Calculated properties

With LDA on r2SCAN+rVV10 geometries, we obtain for a vacuum-separated ZrO2 (010) slab containing 5 cation layers and constructed from the monoclinic structure (space group P21/c) (bare) (remark: not checked against measurements; it may have no barrier to the lower form; only metastable) a surface energy (mean of both faces) of 1.9 J/m², an energy with respect to the bulk monoclinic (P21/c) phase of 639.1 meV per cation and an absolute electrostatic potential energy difference between the vacuum regions on either side of the slab of 0.14 eV.
With LDA on rescaled PBEsol geometries, we obtain for the (3 3 -1) free surface of NiAl (nickel monoaluminide) (#221) (unreconstructed, vicinal to (110), second lowest-energy edge termination in PBEsol at midway chemical potentials, whose least coordinated atom is Ni with 7 neighbours, with 0.5 fewer Al atoms per period than the crystal and its terraces would have) (remark: not checked against measurements) a surface energy (chemical potentials midway between the pure elements' limits) of 2.3 J/m².
With r2SCAN+rVV10//rev-vdW-DF2, we obtain for the (001) surface of Ni2Si (dinickel silicide) (#62) (outer planes as cut: Si/Ni/Ni/Si at depths of 0.0/0.6/1.3/1.9 Å, axes: 5.0 × 3.7 × 7.0 Å) (remark: not checked against measurements) a surface energy (at mid-range chemical potentials) of 2.6 J/m².
Calculations on the 3-cation-layer free-standing (0001) slab of hexagonal wurtzite ZnO (P63mc) (2×2 cell, with 2 × (OH⁻ added on the positive face and H⁺ added on the negative face) per 36 Å² cell) with r2SCAN on r2SCAN+rVV10 geometries (remark: not checked against measurements) yield a surface energy (mean of both faces, relative to the crystal and free H2O at 0 K) of 0.5 J/m² and an E − E(bulk P63mc wurtzite + free H2O) at 0 K of 184.2 meV per cation.
With r2SCAN on r2SCAN+rVV10 geometries, we obtain for a free-standing (100) film of 6 cation layers cut from β (C2/m) Ga2O3 (indexed on a 12.2 × 3.0 × 5.8 Å cell, 2×1 cell, with 1 H2O taken up on each face per 35 Å² cell) (remark: the same calculation in r2SCAN+rVV10 missed its lab check) a surface energy (mean of both faces, relative to the crystal and free H2O at 0 K) of 0.4 J/m² and a reaction energy per H2O taken up by the bare film (negative if exothermic) of -0.662 eV.
Calculations on the (101) surface of WSi2 (tungsten disilicide) (#139) (outer planes as cut: Si/Si/W/Si at depths of 0.0/1.0/2.0/3.0 Å, axes: 3.2 × 3.2 × 7.9 Å) with r2SCAN+rVV10//rev-vdW-DF2 (remark: not checked against measurements) yield a surface energy (at mid-range chemical potentials) of 3.1 J/m².
With one-shot HSE06 on r2SCAN+rVV10 orbitals and geometries, we obtain for a free-standing (112) film of 3 cation layers cut from anatase (I41/amd) TiO2 (bare) (remark: not checked against measurements) a surface energy (mean of both faces) of 0.8 J/m².
Calculations on a polar o-phase (Pca21) HfO2 (001) film with 6 layers of metal ions and vacuum on both sides (polar axis c, with 1 × (F⁻ added on the positive face and O replaced by F on the negative face) per 26 Å² cell) with one-shot HSE06 on r2SCAN+rVV10 orbitals and geometries (remark: not checked against measurements) yield a surface energy (mean of both faces, relative to the crystal and free HF and H2O at 0 K) of 1.1 J/m², a total energy referenced to the monoclinic (P21/c) bulk crystal and isolated HF and H2O at T = 0 K of 365.9 meV per cation and an energy of the parent bulk crystal relative to the bulk monoclinic (P21/c) phase of 71.9 meV per cation.
With DFT (PBEsol), we obtain for the (112) surface of Al3Sc (scandium trialuminide) (L12 structure, unreconstructed, vicinal to (111), second lowest-energy edge termination in PBEsol at midway chemical potentials, whose least coordinated atom is Al with 7 neighbours, with 0.33 fewer Sc atoms per period than the crystal and its terraces would have) (remark: not checked against measurements) a surface energy (chemical potentials midway between the pure elements' limits) of 1.7 J/m².
Calculations on the (210) surface of HfSi (hafnium monosilicide) (#62) (outer planes as cut: Hf2/Hf2/Si2/Si2 at depths of 0.0/0.5/0.7/2.4 Å, axes: 6.9 × 3.8 × 5.2 Å) with rev-vdW-DF2 (remark: not checked against measurements) yield a surface energy (at mid-range chemical potentials) of 3.0 J/m², a surface energy (Si-poor limit) of 2.8 J/m² and a surface energy (Si-rich limit) of 3.2 J/m².
Calculations on the (103) surface of MoSi2 (I4/mmm) (axes: 3.2 × 3.2 × 7.9 Å) with r2SCAN+rVV10//rev-vdW-DF2 (remark: not checked against measurements) yield a surface energy of 2.7 J/m².
With LDA on rescaled PBEsol geometries, we obtain for the (153) surface of CoSi2 (cobalt disilicide) (fluorite structure, unreconstructed, terrace ending in a whole Si-Co-Si layer, vicinal to (111), third lowest-energy edge termination in PBEsol at midway chemical potentials, whose least coordinated atom is Co with 4 neighbours, with 1 fewer Si atom per period than the crystal and its terraces would have) (remark: not checked against measurements) a surface energy (chemical potentials midway between the pure elements' limits) of 2.5 J/m².
Calculations on the (5 -1 1) free surface of RuAl (ruthenium aluminide) (#221) (unreconstructed, vicinal to Al-ended (100), lowest-energy edge termination in PBEsol at midway chemical potentials, whose least coordinated atom is Al with 6 neighbours, stoichiometric) with DFT (PBEsol) (remark: not checked against measurements) yield a surface energy (chemical potentials midway between the pure elements' limits) of 1.8 J/m².
Calculations on a vacuum-separated Hf0.5Zr0.5O2 (-101) slab containing 8 cation layers and constructed from the monoclinic structure (space group P21/c) (Hf and Zr in alternate planes, at +3% biaxial strain, bare) with r2SCAN on r2SCAN+rVV10 geometries (remark: not checked against measurements) yield a surface energy (mean of both faces, relative to the equally strained crystal) of 1.4 J/m², a relative energy (unstrained monoclinic P21/c bulk taken as zero) of 463.4 meV per cation, a parent-crystal energy at the film's strain, referenced to the bulk monoclinic P21/c phase at zero strain of 65.9 meV per cation and an absolute electrostatic potential energy difference between the vacuum regions on either side of the slab of 0.00 eV.
Calculations on a free-standing (100) film of 4 cation layers cut from body-centred tetragonal (P42/mnm) GaN (indexed on a 5.5 × 5.5 × 3.2 Å cell, bare) with r2SCAN on r2SCAN+rVV10 geometries (remark: not checked against measurements) yield a surface energy (mean of both faces) of 1.3 J/m², an E_rel (ref. bulk WZ, P63mc) of 463.9 meV per cation, an energy of the crystal that it was cut from relative to the bulk wurtzite (P63mc) phase of 112.8 meV per cation and an absolute electrostatic potential energy difference between the vacuum regions on either side of the slab of 0.00 eV.
Calculations on the (311) surface of PtAl2 (platinum dialuminide) (#225) (outer planes as cut: Pt/Al/Al/Pt at depths of 0.0/0.4/1.3/1.8 Å) with rev-vdW-DF2 (remark: not checked against measurements) yield a surface energy (at mid-range chemical potentials) of 1.9 J/m², a surface energy (Al-poor limit) of 1.8 J/m² and a surface energy (Al-rich limit) of 2.0 J/m².
Calculations on the (101) surface of PtSi (platinum silicide) (#62) (outer planes as cut: Pt/Pt/Si/Si at depths of 0.0/0.1/0.2/0.9 Å, axes: 5.7 × 3.6 × 6.0 Å) with rev-vdW-DF2 (remark: not checked against measurements) yield a surface energy of 1.5 J/m².
Calculations on the (110) surface of IrSi (iridium monosilicide) (#62) (outer planes as cut: Si/Ir2/Si/Si at depths of 0.0/0.5/1.0/1.4 Å, axes: 5.6 × 3.3 × 6.3 Å) with rev-vdW-DF2 (remark: not checked against measurements) yield a surface energy of 2.3 J/m².
Calculations on the (10-11) surface of TaSi2 (tantalum disilicide) (#181) (outer planes as cut: Si/TaSi/Ta/TaSi at depths of 0.0/0.5/1.1/1.7 Å) with RPBE//rev-vdW-DF2 (remark: not checked against measurements) yield a surface energy (at mid-range chemical potentials) of 1.9 J/m².
With LDA on r2SCAN+rVV10 geometries, we obtain for a free-standing (0001) film of 12 cation layers cut from layered hexagonal (P63/mmc) AlN (indexed on a 3.3 × 3.3 × 4.1 Å cell, bare) (remark: not checked against measurements) a surface energy (mean of both faces) of 1.1 J/m², an E_rel (ref. bulk WZ, P63mc) of 286.0 meV per cation, an energy of the crystal that it was cut from relative to the bulk wurtzite (P63mc) phase of 177.8 meV per cation and an absolute electrostatic potential energy difference between the vacuum regions on either side of the slab of 0.00 eV.
With r2SCAN+rVV10//rev-vdW-DF2, we obtain for the (10-11) surface of VSi2 (vanadium disilicide) (#180) (outer planes as cut: Si/VSi/V/VSi at depths of 0.0/0.5/1.1/1.7 Å) (remark: not checked against measurements) a surface energy (at mid-range chemical potentials) of 2.6 J/m².
Calculations on c-CeO2(111) (fluorite, Fm-3m, free-standing slab, 3 cation layers) (bare) with one-shot HSE06 on r2SCAN+rVV10 orbitals and geometries (remark: not checked against measurements) yield a surface energy (mean of both faces) of 0.8 J/m² and an energy relative to the bulk cubic (fluorite, Fm-3m) phase of 428.7 meV per cation.
Calculations on a free-standing rock-salt (Fm-3m) MgO(110) slab with 10 cation layers (2×2 cell, with 2 × (O replaced by 2 F) on each face per 50 Å² cell) with LDA on r2SCAN+rVV10 geometries (remark: not checked against measurements) yield a surface energy (mean of both faces, relative to the crystal and free HF and H2O at 0 K) of 0.2 J/m², an energy relative to the bulk rock salt (Fm-3m) phase and free HF and H2O at 0 K of 23.5 meV per cation, an oxygen-to-fluorine substitution energy of the bare film per O replaced by 2 F (reactant HF, byproduct H2O, negative if favorable) of -3.712 eV and an absolute electrostatic potential energy difference between the vacuum regions on either side of the slab of 0.00 eV.